[PBEsol] θ-Al2Cu, Mg-on-Cu substitution (Mg_Cu), 6.25% Mg-doped (remark: doubtful: the k-mesh, or the interpolation on it, may be too coarse): average DOS within approximately ±0.4 eV of the Fermi level = 0.345 states/eV per atom
[PBEsol] NiAl6 intermetallic (#2): average DOS within approximately ±0.4 eV of the Fermi level = 0.383 states/eV per atom
[HSE06] Zr3GaN2 (P63/mmc): average DOS within approximately ±0.4 eV of the Fermi level = 0.350 states/eV per atom
[optB88-vdW] TiPt3Te8 (titanium platinum telluride) (#164), neutral Ti on the Pt site (Ti_Pt) (site 1 of 2), 36-atom supercell: average DOS within approximately ±0.4 eV of the Fermi level = 0.580 states/eV per atom
[LDA] As3Bi6SbSe4 (#1): average DOS within approximately ±0.4 eV of the Fermi level = 0.313 states/eV per atom
[MS-PBEl] CHfNZr (#156): average DOS within approximately ±0.4 eV of the Fermi level = 0.221 states/eV per atom
[optPBE-vdW] L12 GeNi3, Nb-on-Ge substitution (Nb_Ge), 1 in every 8 substituted: average DOS within approximately ±0.4 eV of the Fermi level = 0.596 states/eV per atom
[r2SCAN+D3(BJ)] TaWMo2Se8 (tantalum tungsten molybdenum selenide) (#44), Ga-on-Mo substitution (Ga_Mo), 1 in every 4 substituted (remark: doubtful: the cells may differ in a second way, such as a distortion that only some of them made, so their differences needn't come from the stated change): average DOS within approximately ±0.4 eV of the Fermi level = 0.428 states/eV per atom